{"formula": "Pd2Ni3GeSi3", "sg": "Amm2", "xc": "HSEsol", "calculated band-gap energy [eV]": 0.00}
{"formula": "scandium zirconium nitride Sc2ZrN2", "sg": "R-3m", "case": "(11-20) facet, 9.6 Å film", "xc": "DFT (r2SCAN)", "work function φ [eV]": 3.03}
{"formula": "Mg2ZnSSe2 (100)", "sg": "Cmc21", "case": "12.3 Å film", "xc": "DFT (r2SCAN)", "CBM depth below vacuum [eV]": 3.08}
{"formula": "AlB3PSbAs2", "sg": "Cm", "xc": "DFT-PBEsol", "ΔHf [eV/atom]": 0.14}
{"formula": "SrAg2Te2", "sg": "I4/mmm", "case": "neutral Te vacancy, 25-atom cell", "xc": "DFT-PBEsol", "calculated widest band gap in the vicinity of the Fermi level [eV]": 0.824, "calculated E_LUMO − E_HOMO [eV]": 0.824}
{"formula": "tantalum tungsten molybdenum carbide Ta2WMoC4", "sg": "P3m1", "xc": "HSE12s", "near-Fermi-level density of states (DOS, window half-width ≈ 0.4 eV) [states/eV per atom]": 0.395}
{"formula": "Rh3S8", "sg": "R-3", "case": "neutral S interstitial, 33-atom cell", "xc": "DFT (r2SCAN)", "maximum change in position of a host atom [angstrom]": 0.246}
{"formula": "intermetallic Ba3Sr3Mg2 (100)", "sg": "Immm", "case": "8.9 Å film", "xc": "hybrid DFT (HSE06)", "calculated band-gap energy [eV]": 0.00}